First-principles data

According to r2SCAN meta-GGA, fcc Cu(110) with 8.3 nm⁻² of F, randomly deposited and then annealed (averaged over 2 independent structures, in-plane cell area 108 Å²) (remark: not checked against measurements) has a k∥-conserving fraction of electron reflection of 0.57 and a fraction of electrons reflected into a different band of 0.00.
At the r2SCAN+rVV10 level, the etch reaction AlF3(s) + 2 THF(g) → AlF3(THF)2(g) of solid AlF3 (space group R-3c) shows an overall reaction energy, normalised to the number of atoms removed of 0.80 eV.
According to transition-state theory on HSE06-D3(BJ)//r2SCAN+rVV10, the reaction SiH4(g) → SiH3* + H* (dissociative adsorption; SiH3 goes to the Si atom and H to the Ge atom) at the two atoms of one dimer (bare Si and bare Ge) on clean Si0.5Ge0.5(001)-(2×1) strained to Si (−2.0%) (2.36 nm² surface cell) (remark: r2SCAN+rVV10 missed its lab check on barriers; one random arrangement of the alloy) has a decadic logarithm of the rate per available site in 1/s, from the gas phase over the barrier, at 1 Torr and 400 °C of 1.9, a decadic logarithm of the rate per available site in 1/s, from the gas phase over the barrier, at 1 Torr and 600 °C of 2.3, a decadic logarithm of the rate per available site in 1/s, from the gas phase over the barrier, at 1 Torr and 800 °C of 2.5, a decadic logarithm of the rate per available site in 1/s, from the gas phase over the barrier, at 1 Torr and 1000 °C of 2.7, a log10[k(400 °C)/s⁻¹], starting from the adsorbed state of 8.0 and a log10[k(600 °C)/s⁻¹], starting from the adsorbed state of 8.9.
At the r2SCAN + SOC level, SrPdSi (space group P2_13) (crystal structure from r2SCAN) shows a ⟨vF⟩ of 5.46 ×10⁵ m/s.
At the harmonic transition-state theory on r2SCAN+rVV10//rev-vdW-DF2 level, the reaction hfac* + O* → CF3C(O)CC(CF3)O* + OH* on Ir(211) (hfac: hexafluoroacetylacetonate) (remark: the same calculation in rev-vdW-DF2 missed its lab check on barriers; a much lower path may exist) shows a common logarithm of the rate constant of the forward reaction in s⁻¹ per site, at 200 °C and unit coverages of -5.1, a common logarithm of the rate constant of the forward reaction in s⁻¹ per site, at 300 °C and unit coverages of -1.9, a common logarithm of the rate constant of the forward reaction in s⁻¹ per site, at 400 °C and unit coverages of 0.4 and a log₁₀(k_−1/s⁻¹), reverse step, per site with θ = 1 for each reacting adsorbate, T = 300 °C of -1.8.
According to ωB97M-V//ωB97X-D3(BJ), dissociative electron capture by gaseous HSCH2CH2SH to give HSCH2CH2S⁻ and atomic hydrogen (parent molecule: 1,2-ethanedithiol) (remark: not checked against measurements) has a thermodynamic threshold (T = 0 K) of 1.39 eV.
According to PBE0-D3(BJ), the gas-phase reaction Cu(dmamp) → Cu + dmamp (dmamp: 1-dimethylamino-2-methyl-2-propoxo) (remark: not checked against measurements) has a bond dissociation energy at 298 K (as an enthalpy) of 268.3 kJ/mol and an entropy of reaction, ΔS_rxn (T = 298 K, P = 1 bar) of 148 J/(mol K).
At the LAK on r2SCAN geometries level, As-substituted 4H-SiC (P63mc, dopant concentration 7.6×10²⁰ cm⁻³, 1.56% of C positions) (neutral dopants periodically arranged on hexagonal sites (4 Si neighbors, symmetry 3m), undoped lattice constants from r2SCAN, SOC omitted) (remark: the same calculation in HSE06 missed its lab check; another form is close in energy, and other methods may prefer it; the Fermi level is uncertain) shows an EF − E_VBM of 3.169 eV.
According to r2SCAN meta-GGA, Co migration by the vacancy mechanism in Ti5Si3 (space group P63/mcm) (on Ti's site, paired with a vacancy of Ti) has a Co magnetic moment in the lowest-energy configuration of 1.35 Bohr magnetons, a relaxation volume in the lowest-energy state of -13.5 Å^3, a d_min(Co-Ti) in the lowest-energy configuration of 2.52 angstrom and a d_min(Co-Si) in the lowest-energy configuration of 2.54 angstrom.
According to DD-PBE0 on HSE06 geometries, Ta in an interstitial position (Ta_i) in beta-Si3N4 (charge -2, spin 1/2, about C1 symmetry, nucleus: Si with 4 N at 1.71 to 1.75 Å, 3.46 Å from the atom with the most spin, mean of 2 alike) (remark: a lower, rearranged state exists; the isotropic part lacks core polarization) has a Fermi-contact hyperfine coupling a for silicon-29 of -9.94 MHz and an anisotropic ²⁹Si hyperfine constant b (A∥ = a + 2b) of -0.45 MHz.
According to r2SCAN-D4//ωB97X-D3(BJ), the reactant complex of the gas-phase reaction Ti(N(CH3)2)4 + C6H5OH → Ti(OC6H5)(N(CH3)2)3 + HN(CH3)2 (singlet; second reactant: a molecular model of a phenolic hydroxyl; surface modeled: an oxidised carbon mask, or a resist) (remark: not checked against measurements) has a H − H(separated reactants) at 298 K of -40.7 kJ/mol.
According to r2SCAN+rVV10, Mg-doped Al0.67Sc0.33N in the planar-constrained layered hexagonal phase (12.5% cation substitution, compensating vacancies at 4.17% of N sites) (no applied stress, one SQS realization with cell contents Al26Sc16Mg6N46) (remark: not checked against measurements) has a lattice parameter a of 3.478 angstrom and a lattice constant c of 4.296 angstrom.